DFT results

With DFT (r2SCAN), we obtain for an O atom (bonded to 3 In and 1 Zn; 3.27 Å from the defect) at an O vacancy holding two H (charge 0; as two H on metals; the missing O was bonded to 2 In and 1 Ga; nearest metals Ga at 1.8 Å, In at 2.3 Å, In at 2.4 Å, Ga at 3.2 Å and Ga at 3.4 Å) in amorphous InGaZnO4 of low density (5.24 g/cm³) (remark: not checked against measurements; a learned potential made the glass; with the core hole its sign may differ) an initial-state chemical shift of the O 1s binding energy from its mean in the defect-free film of 0.67 eV and an O 1s binding energy shift without final-state effects, relative to the same atom in the absence of the defect of 0.21 eV.